First-principles data

Task: estimate the r²SCAN+rVV10 result for a-Ga0.39Sn0.32In0.29O1.66 (remark: a learned potential made the glass; this method failed its lab check; its conductivities tend to be low).
Answer: 600 K thermal conductivity by the Allen-Feldman (AF) method 0.922 W/(m·K)

Q: What does r²SCAN+rVV10 give for a-As31Ge16Se53 (remark: a learned potential made the glass; this method failed its lab check; its conductivities tend to be low)?
A: The 100 K thermal conductivity by the Allen-Feldman (AF) method is 0.131 W/(m·K), the 150 K thermal conductivity by the Allen-Feldman (AF) method is 0.140 W/(m·K), the 200 K thermal conductivity by the Allen-Feldman (AF) method is 0.144 W/(m·K), the 250 K thermal conductivity by the Allen-Feldman (AF) method is 0.145 W/(m·K), the 400 K thermal conductivity by the Allen-Feldman (AF) method is 0.148 W/(m·K) and the 500 K thermal conductivity by the Allen-Feldman (AF) method is 0.148 W/(m·K).

Q: What does r²SCAN+rVV10 give for a-N0.535Si0.465 (mass density 2.68 g cm⁻³) (remark: a learned potential made the glass; this method failed its lab check; its conductivities tend to be low)?
A: The 600 K thermal conductivity by the Allen-Feldman (AF) method is 1.52 W/(m·K).

Q: What does r²SCAN+rVV10 give for a-C–H (67 at.% C and 33 at.% H, mass density 2.654 g cm⁻³) (remark: a learned potential made the glass; the glass is under strong stress; this method failed its lab check; its conductivities tend to be low)?
A: The 100 K thermal conductivity by the Allen-Feldman (AF) method is 0.425 W/(m·K), the 150 K thermal conductivity by the Allen-Feldman (AF) method is 0.792 W/(m·K), the 200 K thermal conductivity by the Allen-Feldman (AF) method is 1.16 W/(m·K), the 250 K thermal conductivity by the Allen-Feldman (AF) method is 1.49 W/(m·K), the 400 K thermal conductivity by the Allen-Feldman (AF) method is 2.23 W/(m·K) and the 500 K thermal conductivity by the Allen-Feldman (AF) method is 2.54 W/(m·K).

Task: estimate the r²SCAN+rVV10 result for a-Si0.4N0.4O0.2 (remark: a learned potential made the glass; this method failed its lab check; its conductivities tend to be low).
Answer: 100 K thermal conductivity by the Allen-Feldman (AF) method 0.470 W/(m·K), 150 K thermal conductivity by the Allen-Feldman (AF) method 0.750 W/(m·K), 200 K thermal conductivity by the Allen-Feldman (AF) method 0.967 W/(m·K), 250 K thermal conductivity by the Allen-Feldman (AF) method 1.13 W/(m·K), 400 K thermal conductivity by the Allen-Feldman (AF) method 1.43 W/(m·K) and 500 K thermal conductivity by the Allen-Feldman (AF) method 1.53 W/(m·K)

Q: What does r²SCAN+rVV10 give for amorphous Sb21S65Te14 (remark: a learned potential made the glass; this method failed its lab check; its conductivities tend to be low)?
A: The 100 K thermal conductivity by the Allen-Feldman (AF) method is 0.147 W/(m·K), the 150 K thermal conductivity by the Allen-Feldman (AF) method is 0.160 W/(m·K), the 200 K thermal conductivity by the Allen-Feldman (AF) method is 0.166 W/(m·K), the 250 K thermal conductivity by the Allen-Feldman (AF) method is 0.169 W/(m·K), the 400 K thermal conductivity by the Allen-Feldman (AF) method is 0.173 W/(m·K) and the 500 K thermal conductivity by the Allen-Feldman (AF) method is 0.174 W/(m·K).

Task: estimate the r²SCAN+rVV10 result for a-HfLuOxNy (Hf:Lu = 90:10, O:N = 50:50) (remark: a learned potential made the glass; this method failed its lab check; its conductivities tend to be low).
Answer: 600 K thermal conductivity by the Allen-Feldman (AF) method 0.972 W/(m·K)

Q: What does r²SCAN+rVV10 give for a-Nb0.58Zr0.18Te0.24O2.29 (remark: a learned potential made the glass; this method failed its lab check; its conductivities tend to be low)?
A: The 600 K thermal conductivity by the Allen-Feldman (AF) method is 0.862 W/(m·K).

Q: What does r²SCAN+rVV10 give for a-As18Ge15Se67 (remark: a learned potential made the glass; this method failed its lab check; its conductivities tend to be low)?
A: The 100 K thermal conductivity by the Allen-Feldman (AF) method is 0.126 W/(m·K), the 150 K thermal conductivity by the Allen-Feldman (AF) method is 0.134 W/(m·K), the 200 K thermal conductivity by the Allen-Feldman (AF) method is 0.138 W/(m·K), the 250 K thermal conductivity by the Allen-Feldman (AF) method is 0.140 W/(m·K), the 400 K thermal conductivity by the Allen-Feldman (AF) method is 0.142 W/(m·K) and the 500 K thermal conductivity by the Allen-Feldman (AF) method is 0.143 W/(m·K).

Q: What does r²SCAN+rVV10 give for a-LaZrOxNy (La:Zr = 60:40, O:N = 90:10) (remark: a learned potential made the glass; this method failed its lab check; its conductivities tend to be low)?
A: The 600 K thermal conductivity by the Allen-Feldman (AF) method is 0.872 W/(m·K).

Q: What does r²SCAN+rVV10 give for a-Si–C–N–H (45 at.% Si, 23 at.% C, 11 at.% N and 21 at.% H, mass density 2.408 g cm⁻³) (remark: a learned potential made the glass; this method failed its lab check; its conductivities tend to be low)?
A: The 100 K thermal conductivity by the Allen-Feldman (AF) method is 0.380 W/(m·K), the 150 K thermal conductivity by the Allen-Feldman (AF) method is 0.579 W/(m·K), the 200 K thermal conductivity by the Allen-Feldman (AF) method is 0.721 W/(m·K), the 250 K thermal conductivity by the Allen-Feldman (AF) method is 0.823 W/(m·K), the 400 K thermal conductivity by the Allen-Feldman (AF) method is 0.994 W/(m·K) and the 500 K thermal conductivity by the Allen-Feldman (AF) method is 1.05 W/(m·K).

Q: What does r²SCAN+rVV10 give for amorphous Ge50Sb13Si7S30 (remark: a learned potential made the glass; this method failed its lab check; its conductivities tend to be low)?
A: The 100 K thermal conductivity by the Allen-Feldman (AF) method is 0.197 W/(m·K), the 150 K thermal conductivity by the Allen-Feldman (AF) method is 0.216 W/(m·K), the 200 K thermal conductivity by the Allen-Feldman (AF) method is 0.224 W/(m·K), the 250 K thermal conductivity by the Allen-Feldman (AF) method is 0.228 W/(m·K), the 400 K thermal conductivity by the Allen-Feldman (AF) method is 0.233 W/(m·K) and the 500 K thermal conductivity by the Allen-Feldman (AF) method is 0.234 W/(m·K).

Task: estimate the r²SCAN+rVV10 result for amorphous Ta76Si24 oxide (remark: a learned potential made the glass; this method failed its lab check; its conductivities tend to be low).
Answer: 600 K thermal conductivity by the Allen-Feldman (AF) method 0.740 W/(m·K)

Q: What does r²SCAN+rVV10 give for a-Ge38Sb22Te40 (remark: a learned potential made the glass; this method failed its lab check; its conductivities tend to be low)?
A: The 100 K thermal conductivity by the Allen-Feldman (AF) method is 0.148 W/(m·K), the 150 K thermal conductivity by the Allen-Feldman (AF) method is 0.154 W/(m·K), the 200 K thermal conductivity by the Allen-Feldman (AF) method is 0.157 W/(m·K), the 250 K thermal conductivity by the Allen-Feldman (AF) method is 0.158 W/(m·K), the 400 K thermal conductivity by the Allen-Feldman (AF) method is 0.159 W/(m·K) and the 500 K thermal conductivity by the Allen-Feldman (AF) method is 0.160 W/(m·K).

Task: estimate the r²SCAN+rVV10 result for amorphous Ge15Te85 (remark: a learned potential made the glass; this method failed its lab check; its conductivities tend to be low).
Answer: 600 K thermal conductivity by the Allen-Feldman (AF) method 0.131 W/(m·K)

Q: What does r²SCAN+rVV10 give for a-Ge15Sb18Se67 (remark: a learned potential made the glass; this method failed its lab check; its conductivities tend to be low)?
A: The 100 K thermal conductivity by the Allen-Feldman (AF) method is 0.129 W/(m·K), the 150 K thermal conductivity by the Allen-Feldman (AF) method is 0.137 W/(m·K), the 200 K thermal conductivity by the Allen-Feldman (AF) method is 0.140 W/(m·K), the 250 K thermal conductivity by the Allen-Feldman (AF) method is 0.142 W/(m·K), the 400 K thermal conductivity by the Allen-Feldman (AF) method is 0.144 W/(m·K) and the 500 K thermal conductivity by the Allen-Feldman (AF) method is 0.144 W/(m·K).

Q: What does r²SCAN+rVV10 give for a-Hf0.66Al0.23Mg0.11O1.775 (remark: a learned potential made the glass; this method failed its lab check; its conductivities tend to be low)?
A: The 100 K thermal conductivity by the Allen-Feldman (AF) method is 0.393 W/(m·K), the 150 K thermal conductivity by the Allen-Feldman (AF) method is 0.563 W/(m·K), the 200 K thermal conductivity by the Allen-Feldman (AF) method is 0.698 W/(m·K), the 250 K thermal conductivity by the Allen-Feldman (AF) method is 0.798 W/(m·K), the 400 K thermal conductivity by the Allen-Feldman (AF) method is 0.964 W/(m·K) and the 500 K thermal conductivity by the Allen-Feldman (AF) method is 1.02 W/(m·K).

Task: estimate the r²SCAN+rVV10 result for amorphous Hf45Y28Al27 oxide (remark: a learned potential made the glass; this method failed its lab check; its conductivities tend to be low).
Answer: 100 K thermal conductivity by the Allen-Feldman (AF) method 0.409 W/(m·K), 150 K thermal conductivity by the Allen-Feldman (AF) method 0.573 W/(m·K), 200 K thermal conductivity by the Allen-Feldman (AF) method 0.696 W/(m·K), 250 K thermal conductivity by the Allen-Feldman (AF) method 0.785 W/(m·K), 400 K thermal conductivity by the Allen-Feldman (AF) method 0.930 W/(m·K) and 500 K thermal conductivity by the Allen-Feldman (AF) method 0.975 W/(m·K)

Task: estimate the r²SCAN+rVV10 result for a-Ge28Sn8Te64 (remark: a learned potential made the glass; this method failed its lab check; its conductivities tend to be low).
Answer: 600 K thermal conductivity by the Allen-Feldman (AF) method 0.151 W/(m·K)

Q: What does r²SCAN+rVV10 give for a-Ga0.4Sn0.4In0.2O1.7 (remark: a learned potential made the glass; this method failed its lab check; its conductivities tend to be low)?
A: The 100 K thermal conductivity by the Allen-Feldman (AF) method is 0.454 W/(m·K), the 150 K thermal conductivity by the Allen-Feldman (AF) method is 0.608 W/(m·K), the 200 K thermal conductivity by the Allen-Feldman (AF) method is 0.714 W/(m·K), the 250 K thermal conductivity by the Allen-Feldman (AF) method is 0.788 W/(m·K), the 400 K thermal conductivity by the Allen-Feldman (AF) method is 0.904 W/(m·K) and the 500 K thermal conductivity by the Allen-Feldman (AF) method is 0.939 W/(m·K).

Q: What does r²SCAN+rVV10 give for a-Ge39Sb19Se20Te22 (remark: a learned potential made the glass; this method failed its lab check; its conductivities tend to be low)?
A: The 100 K thermal conductivity by the Allen-Feldman (AF) method is 0.157 W/(m·K), the 150 K thermal conductivity by the Allen-Feldman (AF) method is 0.165 W/(m·K), the 200 K thermal conductivity by the Allen-Feldman (AF) method is 0.168 W/(m·K), the 250 K thermal conductivity by the Allen-Feldman (AF) method is 0.169 W/(m·K), the 400 K thermal conductivity by the Allen-Feldman (AF) method is 0.171 W/(m·K) and the 500 K thermal conductivity by the Allen-Feldman (AF) method is 0.171 W/(m·K).

Q: What does r²SCAN+rVV10 give for a-B73N27 (mass density 2.450 g cm⁻³) (remark: a learned potential made the glass; this method failed its lab check; its conductivities tend to be low)?
A: The 100 K thermal conductivity by the Allen-Feldman (AF) method is 0.460 W/(m·K), the 150 K thermal conductivity by the Allen-Feldman (AF) method is 0.832 W/(m·K), the 200 K thermal conductivity by the Allen-Feldman (AF) method is 1.19 W/(m·K), the 250 K thermal conductivity by the Allen-Feldman (AF) method is 1.49 W/(m·K), the 400 K thermal conductivity by the Allen-Feldman (AF) method is 2.07 W/(m·K) and the 500 K thermal conductivity by the Allen-Feldman (AF) method is 2.29 W/(m·K).

Task: estimate the r²SCAN+rVV10 result for amorphous Si71Ca29 oxynitride with 66% N (remark: a learned potential made the glass; this method failed its lab check; its conductivities tend to be low).
Answer: 100 K thermal conductivity by the Allen-Feldman (AF) method 0.433 W/(m·K), 150 K thermal conductivity by the Allen-Feldman (AF) method 0.642 W/(m·K), 200 K thermal conductivity by the Allen-Feldman (AF) method 0.794 W/(m·K), 250 K thermal conductivity by the Allen-Feldman (AF) method 0.904 W/(m·K), 400 K thermal conductivity by the Allen-Feldman (AF) method 1.10 W/(m·K) and 500 K thermal conductivity by the Allen-Feldman (AF) method 1.16 W/(m·K)

Q: What does r²SCAN+rVV10 give for a-Ge37Se49Te14 (remark: a learned potential made the glass; this method failed its lab check; its conductivities tend to be low)?
A: The 600 K thermal conductivity by the Allen-Feldman (AF) method is 0.155 W/(m·K).